Calculated properties

crystal	space group	case	theory	remark	result
SiO2 film on the Si(110) substrate	-	interstitial H (charge +1; 4.3 Å into the amorphous SiO2 from the interface; nearest its centre are H at 0.0 Å, O at 1.0 Å and O at 2.0 Å) in a stack	PBEsol on HSE06 geometries	atoms' shifts narrowly missed their lab check; one small model of the interface	defect-induced initial-state ΔE_B(O 1s) for one atom at a distance of 3.4 Å from the defect center 0.94 eV; defect-induced initial-state ΔE_B(Si 2p) for one atom at a distance of 3.4 Å from the defect center 0.65 eV; defect-induced O 1s XPS binding energy shift in the initial-state approximation for the one atom of the lower-valued of 2 types located 3.5 Å from the center of the defect 0.54 eV; initial-state O 1s core-level shift (CLS) in binding energy due to the defect for a single atom at 3.5 Å from its centre (higher in value of 2 inequivalent sites there) 1.09 eV
two H trapped at one O vacancy in amorphous Ga–Zn–O with an Ga:Zn cation ratio of 1:2	-	site-averaged	HISS	a learned potential made the glass; not checked against measurements	lowest elementary-step migration energy of metal-bound H to another metal, charge 0 0.71 eV; lowest single-step E_a (2 M–H → M–H + O–H, q = 0) 1.75 eV; H2 formation barrier from two metal-bound H (lowest single hop, charge state 0) 1.76 eV
a-HfO2 with a surface OH coverage of 6.7 per nm²	-	reaction Hf(NEtMe)4 → HfC12H32N4(H)* (in which the surface's O-H bond parts, with what it took from the surface in brackets; Hf(NEtMe)4 = tetrakis(ethylmethylamido)hafnium) at a full inhibitor layer of bis(dimethylamino)dimethylsilane (bound by SiMe2(NMe2)2 + H* → SiC4H12N* + C2H7N; 1.7 per nm²), less one molecule per cell,, 1.19 nm² periodic slab, gas held at 10 Pa	transition-state theory on r2SCAN+rVV10	not checked against measurements; crowded by its periodic images; one patch of a glass that a learned potential made; with estimated vibrations	log10 of the forward prefactor in s⁻¹ at 250 °C, with the adsorbed state as the initial state 9.4; common logarithm of the forward reaction rate coefficient (per second, from the adsorbed state) at 250 °C 9.4
beta-Ga2O3	C2/m, no. 12	W-for-Ga substitution, on Ga bonded to 6 O at 2.00 Å on average, magnetization 1 μB per cell at charge +2 and 2 μB per cell at charge +1	HISS	the host also self-traps holes; such values missed their lab check	PL band width W(0 K) for hole capture by the +1 state 0.57 eV
free pair of neutral cadmium and lutetium atoms	-	lowest potential curve found, separated-atom asymptote set to zero	scalar-relativistic CCSD(T)	not checked against measurements	interaction potential at an internuclear distance of 1.5 Å 31.51 eV; interaction potential at an internuclear distance of 1.6 Å 21.74 eV; interaction potential at an internuclear distance of 1.8 Å 10.75 eV; interaction potential at an internuclear distance of 2 Å 5.306 eV; interaction potential at an internuclear distance of 2.2 Å 2.466 eV; interaction potential at an internuclear distance of 2.4 Å 0.964 eV
(2×1)-reconstructed Ge(100) surface with one Ge–SH and one Ge–H per dimer, all Ge–SH on the same side of the row	-	surface Ge atom (bonded to 4 Ge; 3.4 Å below the surface's top heavy atom; one of 8 alike)	PBEsol ΔSCF on r2SCAN+rVV10 geometries	its lab check passed, but had no case like this; a 3p hole stands in for the 3d one	Ge 3d5/2 core-electron binding energy (CEBE) relative to vacuum after calibration to a single measured line 34.16 eV; binding energy offset of the germanium 3d5/2 photoemission peak from the substrate's own peak -0.03 eV
free pair of neutral copper and lutetium atoms	-	lowest electronic state found, head-on collision, vs. center-of-mass energy	scalar-relativistic r2SCAN	not checked against measurements	minimum internuclear distance at a collision energy of 1 eV 1.845 Å; minimum internuclear distance at a collision energy of 3 eV 1.733 Å; minimum internuclear distance at a collision energy of 10 eV 1.528 Å; minimum internuclear distance at a collision energy of 30 eV 1.309 Å; minimum internuclear distance at a collision energy of 100 eV 1.065 Å; minimum internuclear distance at a collision energy of 300 eV 0.850 Å
aq. reaction producing AsH2Br + InBrCl2(H2O) from Br2 + InCl2(AsH2)(H2O)	-	undissociated solutes at 1 mol L⁻¹ in pure water, no explicit solvent molecules	DLPNO-CCSD(T)/CBS//B3LYP-D4 plus ωB97M-V/SMD solvation	checked against only a few measurements	ΔG of reaction (25 °C) -187.8 kJ mol⁻¹
gaseous GeH2Br2	-	name: dibromogermane	ωB97M-V//ωB97X-D3(BJ)	-	IE_v 10.62 eV
Al vacancy on Al/Y-terminated D019 Al3Y(0001)	-	ideal bulk-truncated surface	GGA-PBEsol	the same calculation in r2SCAN missed its lab check on pure metals' adatoms; this ideal face wouldn't be stable in equilibrium	migration energy 0.87 eV; E_f + E_m, stoichiometric, 300 °C 1.43 eV
the reaction Rh(hfac)* + O* → Rh* + CF3C(O)2CHC(CF3)O* on Rh(211)	-	hfac: hexafluoroacetylacetonate	rev-vdW-DF2	this method missed its lab check	barrier height from the separately adsorbed reactants 1.62 eV
wurtzite GaN with B on 12.5% of the cation sites	-	stress-free, one quasi-random Ga42B6N48 cell	r2SCAN+rVV10	-	mean BEC of Ga perpendicular to c 2.62 e; mean BEC of Ga along c 2.76 e; mean BEC of B perpendicular to c 2.35 e; mean BEC of B along c 2.42 e; mean BEC of N perpendicular to c -2.58 e; mean BEC of N along c -2.72 e
a parallel bilayer of PtSe2 on ZrS2 sliding from AbC AbC to AbC BcA stacking	-	sites lettered from the bottom, anions in capitals, strained to a common lattice	optB86b-vdW	not checked against measurements; sensitive to the choice of valence shells	interlayer binding energy (in AbC AbC stacking) 22.84 meV/Å²; sliding barrier (out of AbC AbC stacking) 31.28 meV per unit cell; sliding barrier per area (out of AbC AbC stacking) 2.664 meV/Å²; sliding barrier (out of AbC BcA stacking) 6.85 meV per unit cell; peak interlayer shear stress (out of AbC AbC stacking) 546 MPa
substitutional Cl at the O site in amorphous InGaZnO4 quenched at 3 K/ps	-	charge -1, as a chloride ion, with two electrons trapped near it, with Cl bonded to Zn at 2.30 Å, Ga at 2.31 Å	r²SCAN	a learned potential made the glass	largest harmonic vibrational wavenumber with only the defect atoms free to move 286 cm^-1; net Bader charge of that chlorine atom -0.65 e
zinc-blende Ge0.5Si0.5	-	Sr-for-Si substitution	r²SCAN	-	strontium Bader net charge at a total defect charge of +1 1.31 e; strontium Bader net charge at a total defect charge of 0 1.27 e; strontium Bader net charge at a total defect charge of -1 1.29 e; strontium Bader net charge at a total defect charge of -2 1.29 e
Mo	Im-3m	Ti on Mo's site at the 1/2⟨111⟩ 71° mixed dislocation, Burgers vector 1/2⟨111⟩, line along ⟨111⟩, glide plane (110), one defect per 8.1 Å of line	GGA-PBEsol	-	nearest-neighbor distance of Ti in the bulk 2.72 Å; net charge on the titanium atom from Löwdin population analysis, in the bulk 0.28 e
alpha-quartz SiO2	P3221	Hf on Si's site next to interstitial H, charge +1, atom: Hf with 4 O at 1.90 to 2.09 Å, part of the defect	PBEsol ΔSCF on r2SCAN geometries	such values missed their lab check, which had only other elements; the frozen core may make Hf's shifts 10 to 20% too large	Hf 4f XPS chemical shift vs. Hf on the Si site (q = 0) 1.60 eV
amorphous In-Ga-Zn-O (In:Ga:Zn = 1:3:2)	-	random atom, no defects introduced	LAK ΔSCF on r2SCAN geometries	not checked against measurements; a learned potential made the glass	Ga 2p XPS binding-energy shift from the element's mean in the defect-free film (12-site average) -0.01 eV; lowest Ga 2p core-level shift among 12 sites, relative to the mean Ga 2p binding energy of the defect-free film -0.56 eV; highest of 12 site-resolved gallium 2p binding-energy shifts, with the gallium mean in the defect-free film taken as zero 0.33 eV; site-to-site variation (1σ) in the Ga 2p core-level shift across 12 sites 0.23 eV; In 3d XPS binding-energy shift from the element's mean in the defect-free film (12-site average) -0.18 eV; lowest In 3d core-level shift among 12 sites, relative to the mean In 3d binding energy of the defect-free film -0.52 eV
subsurface O migration toward the Si-terminated (111) surface of TiSi2 (C54)	-	axes a < b < c, 1.5 O atoms/nm², from its most stable site 2.15 to 4.3 Å deep to that up to 2.15 Å deep	RPBE + harmonic transition-state theory on rescaled rev-vdW-DF2 geometries and vibrations	not checked against measurements; the clean surface is partly reconstructed	common logarithm of the first-order rate constant (s⁻¹) at 200 °C 8.2; common logarithm of the first-order rate constant (s⁻¹) at 300 °C 9.1; common logarithm of the first-order rate constant (s⁻¹) at 400 °C 9.7
Al(CH3)Cl(a) → AlCl(a) + CH3(a) on the ruthenium (0001) surface	-	-	harmonic transition-state theory on RPBE//rev-vdW-DF2	no saddle was found on the path	log10 of the rate constant of the forward reaction in s⁻¹ at 200 °C 9.9; log10 of the rate constant of the forward reaction in s⁻¹ at 300 °C 10.4; log10 of the rate constant of the forward reaction in s⁻¹ at 400 °C 10.8; log10 k_b (s⁻¹ per site, unit coverages) at 300 °C 9.3
CHNH adsorbate on the Si termination of hexagonal MoSi2(10-11)	-	-	rev-vdW-DF2	-	net adsorbate charge (Bader partitioning of the electron density) -1.57 e; adsorption-induced work function change at a coverage of one adsorbate per 1.07 nm² -0.44 eV; highest unscaled harmonic adsorbate frequency ω_max 3385 cm^-1
gaseous MoO2(NH2)2⁺	-	doublet, cation of: diamidodioxomolybdenum	ωB97X-D3(BJ)	-	lowest spin population (Hirshfeld) on an individual amido ligand 0.14; max Hirshfeld ρ_spin (one NH2 ligand) 0.89
elementary step SiBr2I2* + * → SiBrI2* + Br* on Mo3Si(110) with Si termination	-	-	harmonic transition-state theory on RPBE//rev-vdW-DF2	no saddle, and the path may rise further	log10 of the rate constant of the forward reaction in s⁻¹ at 200 °C 10.6; log10 of the rate constant of the forward reaction in s⁻¹ at 300 °C 11.0; log10 of the rate constant of the forward reaction in s⁻¹ at 400 °C 11.2; log10 k_b (s⁻¹ per site, unit coverages) at 300 °C 5.7; common logarithm of the reaction probability per molecule striking the surface from the gas at 300 °C -0.6
orthorhombic NiSi	Pnma, no. 62	freestanding 0.84-nm-thick (001)-oriented thin film, 12 atomic layers, Si termination top and bottom, bulk-truncated d_12(Si–Ni) = 0.59 Å, ordered H adatoms (5.9 nm⁻²) on the top face only	PBEsol on rescaled r2SCAN geometries	this method missed its lab check on elements' work functions	work function Φ averaged over both faces 4.68 eV